First-principles data

Crystal & Space group & Case & Functional & Remark & Result \\
\hline
clean Ta(110) & - & reaction SiH2Cl2 → SiH2Cl* + Cl* (dissociative adsorption), 1.23 nm² surface cell & rev-vdW-DF2//r²SCAN+rVV10 & not checked against measurements & E(product, best site found) − E(separated reactants) -3.56 eV \\
amorphous Ga-Zn oxide (Ga:Zn = 1:5) & - & O atom (bonded to 1 Ga and 2 Zn; to 1 Ga and 3 Zn without the defect; 3.72 Å from the defect) at interstitial H (charge +1; as a hydroxyl; nearest metals Zn at 2.3 Å, Zn at 2.3 Å, Zn at 2.4 Å, Zn at 2.6 Å and Zn at 2.9 Å) & LAK on r²SCAN geometries & such values missed their lab check; a learned potential made the glass & ¹⁷O C_Q 4.01 MHz \\
amorphous InGaZnO₄ with 6.9 OH/nm² & - & band of the O-H stretch of hydrogen-bonded OH bonded to Ga and In (one mode per cell) at the reacting site before the step O-H* + MoO2Cl2 → O-MoO2Cl* + HCl, cell area 1.2 nm² & r²SCAN+rVV10 & such values missed their lab check in r2SCAN+rVV10; one small patch, and a learned potential made the glass & harmonic frequency 3369 cm^-1; harmonic frequency of the deuterated isotopologue (D replacing H) 2458 cm^-1 \\
wurtzite GaN & P63mc & In on Ga's site next to Mn on Ga's site, charge +2, spin 1, about C1 symmetry, nucleus: Ga with 4 N at 1.92 to 2.03 Å, 3.19 Å from the atom with the most spin & r²SCAN on HSE06 geometries & the isotropic part lacks core polarization; in a test radical the isotropic part was over 25% off the all-electron value & gallium-69 contact hyperfine constant 26.1 MHz; ⁶⁹Ga anisotropic hyperfine parameter b (A∥ = a + 2b) 2.07 MHz \\
SiO₂(101)-supported Nb_3 (α-cristobalite phase, 2.4 –OSiMe3 and 2.4 –OH per nm² of surface) & - & most stable configuration found, no reaction with the surface & rev-vdW-DF2 & the same calculation in r2SCAN+rVV10 missed its lab check; may include a change of the surface itself; an atom lies within the surface; rests on an intact structure that is metastable against reacting with the surface; the program warned about an electronic state & Eb = (E_slab + n E_atom − E_cluster/slab)/n 3.74 eV \\
adsorbate-free (111) surface of CoSi₂ with Si/Co/Si as its top three atomic layers & - & Cl atom (bonded to Mo, and to Si of the surface; one of 2 alike) of intact adsorbed MoOCl4, surface concentration Γ = 0.91 nm⁻² & RPBE ΔSCF on r²SCAN+rVV10 geometries & its lab check passed, but had no case like this; partly dissociated, with a bond stretched by over 18%; at best metastable, as a reacted form is lower & Cl 2p3/2 core-level binding energy relative to EF (calibrated against one experimental peak) 198.73 eV \\
gaseous SiPh(OMe) & - & name: methoxo(phenyl)silicon & binary-encounter-Bethe (BEB) theory on G0W0 levels//ωB97X-D3(BJ) & not checked against measurements & electron energy at the peak of the ionisation cross section 70 eV \\
amorphous In-Ga-Zn oxide (In:Ga:Zn = 5:1:6) & - & H atom (neighbours In at 1.96 Å (which has 5 O), In at 2.01 Å (5 O); nearest O at 2.71 and 2.88 Å) at an O vacancy holding one H (charge +1; as H on metal; the missing O was bonded to 3 In; nearest metals In at 2.1 Å, In at 2.3 Å, In at 2.5 Å, Zn at 3.4 Å and In at 3.5 Å) & r²SCAN & such values missed their lab check, which had only other elements; a learned potential made the glass & ²H NMR quadrupolar coupling parameter C_Q 0.044 MHz; ηQ 0.28 \\
Si & Fd-3m & interstitial Ni at the perfect 60° dislocation, Burgers vector 1/2⟨110⟩, line along ⟨110⟩, glide plane (111), core structure: glide set, with a 5/7 ring and its core atoms paired along the line, one defect per 15.4 Å of line & HSE06 on r²SCAN geometries & not checked against measurements & ground-state charge of the core-segregated defect with EF at the middle of the band gap 0.00 e; thermodynamically stable defect charge state in bulk, midgap Fermi level 0.00 e \\
hydroxylated h-La₂O₃(0001) with 10.0 OH nm⁻² & - & O atom (bonded to C, and to 2 La of the surface) of intact adsorbed acetic acid, surface concentration Γ = 0.83 nm⁻² & r²SCAN ΔSCF on r²SCAN+rVV10 geometries & not checked against measurements; one of several forms of this termination; the surface is metastable, as it has a lower form; at best metastable, as a reacted form is lower; a bond of the surface opens; a little less sure, as it converged slowly & ΔBE(O 1s) vs. O bonded to C in AcOH(g) -3.92 eV; final-state relaxation contribution to the O 1s chemical shift from oxygen bonded to carbon in the free AcOH molecule -1.96 eV \\
the gas-phase protolysis Pt(NH2)Cl(CO)2 + NH3 → Pt(NH2)2(CO)2 + HCl & - & - & ωB97X-D3(BJ) & - & bond length r(Pt–Cl) (reactant 1, reacting bond) 2.30 angstrom; Mayer bond order of the reacting Pt-Cl bond in the first reactant 0.78; Hirshfeld charge q_Pt in reactant 1 0.34 e; separation between the H and N atoms of the second reactant's reacting bond 1.01 angstrom; Mayer bond index for the H-N bond that reacts in the second reactant 1.00 \\
parallel bilayer of MoSi₂N₄ sliding from AbBcBbA BcCaCcB to AbBcBbA CaAbAaC stacking & - & biaxial strain of +2%, stacking sequence read from the bottom up, capital letters denote anions & optB86b-vdW & not checked against measurements & shear domain wall energy (Frenkel-Kontorova model) 1.600 eV/nm; formation energy of a tensile domain wall within the FK model 2.622 eV/nm; Frenkel–Kontorova width of a tensile-type domain wall 10.96 nm \\
elementary step Mo(NH)I₂* → Mo(HI)NI* on β-Mo₂N(001) with Mo/N termination & - & - & rev-vdW-DF2 & this method puts whole depositions too far uphill; the program warned about an electronic state & reaction energy at infinite separation of the adsorbed species 2.40 eV \\
Si₀.₅Ge₀.₅(100) 2×1 with a single F bonded to each dimer atom & - & etch step F2(g) → F (on a further Ge) + F (on a further Si), with the surface's Si-Ge and Ge-F parted, and Ge-F formed (the first reaction of F2 near the Si-Si back bond of (*Si)SiF3; once the site has reacted with 2 F2), near the site: one Si atom starts bonded to Si at 2.34, Si at 2.36, Si at 2.38, Ge at 2.40 Å, 1.22 nm² cell & transition-state theory on rev-vdW-DF2//r²SCAN+rVV10 & r2SCAN+rVV10 missed its lab check on barriers; another bond may react more easily; one random arrangement of the alloy; the saddle may be that of another motion & log10 of the reaction rate per free site (s⁻¹) from the gas at 1 Torr and 25 °C 3.8; log10 of the reaction rate per free site (s⁻¹) from the gas at 1 Torr and 250 °C 3.6; log10 of the reaction rate per free site (s⁻¹) from the gas at 1 Torr and 600 °C 3.6; log10 k_ads→TS (s⁻¹) at 25 °C, adsorbed state as reactant 11.6 \\
GaF₃ + SnCl₄ → GaClF₂ + SnCl₃F (gas-phase ligand exchange) & - & - & PW6B95-D3(BJ)//ωB97X-D3(BJ) & not checked against measurements & H(products) − H(reactants) at 298 K -2.8 kJ/mol \\
O vacancy in an a-Al₂O₃ stack contacted on both sides by TiN(001) electrodes & - & distance to the outermost electrode plane 2.0 Å, interface 2, neighbours: 2 Al, 1 Ti, sheet density 8.6×10¹³ cm⁻² & r²SCAN & one site in one model; not checked against measurements & scavenging energy of this site's O into the electrode onto an inner N site, the displaced N moving towards or into the interface (negative if favorable) 5.68 eV \\
MgO(100) after 11.4 per nm² O-to-2 F replacements on the bare surface & - & recoil ejection of O from the surface, momentum imparted along the outward normal to O lying 2.09 Å below the uppermost atom and held to the surface by 4 O-Mg bonds, 1.41 nm² surface cell at 0 K & r²SCAN+rVV10 on r²SCAN geometries & not checked against measurements & neutral O removal energy at frozen geometry 9.84 eV \\
[Cd(C₃H₄N₂)₂(H₂O)₄]²⁺(aq) & - & octahedral, singlet, ligand bound by 2 ring N, protonated at ring N ×2; ligand, in any protonation state: imidazole & B3LYP-D4/C-PCM with no outer waters & - & O–H distance for the bond involving the most positive hydrogen atom 0.971 angstrom; zero point energy EZP 631.4 kJ/mol; number of atoms directly bonded to the cadmium atom 6 \\
amorphous HfO₂ with 6.7 OH/nm² & - & band of the symmetric Hf-O stretch of OH bonded to two Hf (mixed with the Hf-O stretch of OH bonded to Hf; one mode per cell), cell area 1.2 nm² & GGA-PBEsol & not checked against measurements; one small patch, and a learned potential made the glass; less sure, as it couples to atoms that were held; rough, from few k-points & total in-plane IR intensity per cell (both components added) 51 km/mol \\
transition state for conversion of Ta(NH₂)I₄ and NH₃ into Ta(NH₂)₂I₃ and HI by homogeneous vapor-phase protonolysis & - & singlet PES, step 2/2 & ωB97X-D3(BJ) & - & scissile Ta–I bond distance 4.39 angstrom; bond order (Mayer) of the Ta–I bond broken on going from reactants to products 0.06; scissile H–N bond distance 1.48 angstrom; bond order (Mayer) of the H–N bond broken on going from reactants to products 0.26; Ta-N internuclear distance for the bond formed in going from reactants to products 2.07 angstrom; Mayer bond order (MBO) of the Ta–N bond created during the reaction 0.91 \\
amorphous In-Zn-O with In:Zn = 1:2 & - & O atom (bonded to 1 In and 3 Zn; 3.31 Å from the defect) at an O vacancy (charge +2; the missing O was bonded to 2 In and 2 Zn; nearest metals Zn at 2.1 Å, Zn at 2.3 Å, In at 2.4 Å, In at 2.4 Å and Zn at 2.8 Å) & HSE06 on r²SCAN geometries & such values missed their lab check; a learned potential made the glass; includes a lasting rearrangement of the glass & ¹⁷O C_Q 3.65 MHz \\
antipolar orthorhombic Pbca HfO₂ with cation fractions of 6.25% barium and 12.5% niobium & - & zero stress, one Hf₂₆Nb₄Ba₂O₆₄ special quasirandom structure (SQS) & HSE06 on r²SCAN+rVV10 geometries & not checked against measurements & computed E_gap (counting any defect levels) 3.71 eV \\
a shorted capacitor of wurtzite Al0.67Sc0.33N (0001) between Ti-ended TiN(111) electrodes & - & 8 cation planes thick, ordered alloy with zigzag chains of the rarer cation, rock-salt TiN strained to fit the film, abrupt single-domain model, with Ta in place of the metal of the electrode's first plane at its top interface, polarized toward the top interface, planes counted from the interface that the polarization points away from & r²SCAN+rVV10 & not checked against measurements; the electrode is strained by up to 5.6% & mean cation Bader charge q_Bader in cation plane 1 2.14 e; mean cation Bader charge q_Bader in cation plane 2 2.23 e; mean cation Bader charge q_Bader in cation plane 3 2.23 e; mean cation Bader charge q_Bader in cation plane 4 2.23 e; mean cation Bader charge q_Bader in cation plane 5 2.23 e; mean cation Bader charge q_Bader in cation plane 6 2.23 e \\
Ru(C6H6)(tmm) adsorbed on Ru(0001) precovered with 7.5 CO per nm² & - & 1.59 nm² cell, tmm: trimethylenemethane & RPBE//rev-vdW-DF2 & the same calculation in rev-vdW-DF2 missed its lab check on clean surfaces & chemisorption or physisorption energy (negative if bound) 1.26 eV; adsorption energy relative to that on the clean surface (positive = destabilized) 1.07 eV \\